Computed values

Task: estimate the PBE result for Re1 Si1 Ti1 (P-62m, hexagonal).
Answer: lowest Γ-point phonon frequency excluding acoustic modes (imaginary reported as negative) 141.3 cm⁻¹

Task: estimate the HSE06 result for Co1 Mg1 O2 (Pmn2₁, orthorhombic) (remark: not the ground state).
Answer: highest spin magnetic moment among all atomic sites 2.479 μ_B

Task: estimate the LDA result for C1 Hf1 N1 Ta1 (P3m1, trigonal) (keeping the TaNbCN lattice).
Answer: theoretical VBM–CBM gap 0.0 eV

Q: What does PBE give for Ni1 Rb1 Sm1 Te3 (Cmcm, orthorhombic)?
A: The a-axis lattice constant is 4.362 Å, the lattice constant b is 17.85 Å and the lattice parameter c is 10.70 Å.